formula; symmetry; system; functional; remark; result
aqueous GeH(OH)2-SiH3; -; before any attack on the bond shown by the dash; B3LYP-D4/C-PCM; -; length of the Ge–Si bond to the leaving group 2.389 angstrom
SiCl₃CH₃ adsorbed on the Si-terminated TiSi(210) surface (b < c < a); -; -; rev-vdW-DF2; -; "ΔZPE of adsorption 0.01 eV; net charge of the adsorbed species by Bader analysis -0.08 e; adsorption-induced work function change at a coverage of one adsorbate per 0.97 nm² -0.52 eV; highest adsorbate normal-mode frequency (harmonic approximation) 3036 cm-1"
gaseous HfF2(NH3); -; name: amminedifluorohafnium; ωB97M-V//ωB97X-D3(BJ); "not checked against measurements; the spin-orbit correction may lower a closed shell slightly too much"; "VIE 6.40 eV; adiabatic ionisation potential (AIP) 6.03 eV; vertical first electron affinity 0.09 eV; adiabatic electron affinity (anion is a weakly bound complex of fragments) 0.17 eV"
gas-phase reaction TaCl4(NHtBu) → TaCl4 + NHtBu; -; -; PBE0-D3(BJ); not checked against measurements; "bond dissociation enthalpy (BDE) at 298 K 318.7 kJ mol⁻¹; reaction entropy change at 298 K, 1 bar 190 J/(mol K)"
InAs; F-43m; interstitial Li at the antiphase boundary on (110), after sliding sideways from the ideal structure, charge +1; r²SCAN; -; "Q_Bader(Li), lowest-energy fault site 0.88 e; nearest-neighbour distance of Li at the lowest-energy site in the fault 2.614 angstrom; QTAIM charge of Li at a site remote from the fault 0.88 e; shortest bond length of Li in the bulk-like region away from the fault 2.626 angstrom"
amorphous MoO₃ with 4.1 × 10¹⁴ OH/cm² (model of Mo native oxide); -; "reaction Hf(NMe2)4 → Hf(NMe2)3* + NMe2* (Hf(NMe2)4 = tetrakis(dimethylamido)hafnium) at a full inhibitor layer of acetic acid (bound by AcOH + OH* → C2H3O2* + H2O; 4.1 per nm²), less one molecule per cell,, 1.46 nm² periodic slab model"; HSE06-D3(BJ)//r²SCAN+rVV10; "not checked against measurements; a structure isn't fully relaxed; one patch of a glass that a learned potential made; other bonds change too; the reference layer relaxed to a lower form"; final-state energy with products adsorbed, relative to reactants at infinite separation -1.97 eV
(110) face of bare tantalum; -; ordered monolayer of the phosphonic acid C6H7O3P (R-PO(OH)2 → RPO3H* + ½ H2, R = phenyl), 2-molecule cell, 4.35 molecules/nm²; optB88-vdW on rev-vdW-DF2 geometries; not checked against measurements; average reaction energy per adsorbate (uncoated surface and gas as reference, negative = favourable) -3.59 eV
layer of SiH₃ adsorbed on the silicon-terminated (021) face of ZrSi₂ (indexed with c < a < b); -; periodic surface cell of 0.92 square nanometres; r²SCAN+rVV10//rev-vdW-DF2; not checked against measurements; E_f per adsorbate at 7.6 nm⁻² (average, referenced to SiH₄(g) and H₂(g)) -0.51 eV
gas-phase reaction GeMe3(NEtMe) → GeMe3(NHMe) + C2H4; -; -; PBE0-D3(BJ); not checked against measurements; "ΔH_rxn at 298 K 90.3 kJ mol⁻¹; reaction entropy change at 298 K, 1 bar 171 J/(mol K)"
amorphous InGaZnO₄ (a-InGaZnO₄); -; "O atom (neighbours Ga at 1.89 Å (which has 4 O), Ga at 1.92 Å (4 O), In at 2.20 Å (5 O), Zn at 2.20 Å (5 O); 2.54 Å from the defect) at an O vacancy (charge +2; the missing O was bonded to 3 In and 1 Ga; nearest metals Ga at 2.2 Å, In at 2.2 Å, In at 2.3 Å, In at 2.6 Å and Ga at 3.4 Å)"; HSE06 on r²SCAN geometries; "such values missed their lab check; a learned potential made the glass"; "electric quadrupole coupling constant C_Q of the O-17 nucleus 1.98 MHz; electric field gradient asymmetry parameter 0.55"
beryllium-doped wurtzite ZnO (25% of cation sites); -; film orientation (0001), -3% biaxial strain, Zn₃₆Be₁₂O₄₈ simulation cell, one quasi-random structure; DFT-LDA; not checked against measurements; vL along c at constant D 7.46 km s⁻¹
(111) face of bare copper; -; ordered monolayer of the amine C6H7N (R-NH2 → RNH2*, R = phenyl), 2-molecule cell, 4.55 molecules/nm²; BEEF-vdW on rev-vdW-DF2 geometries; not checked against measurements; work function of the bare surface 4.98 eV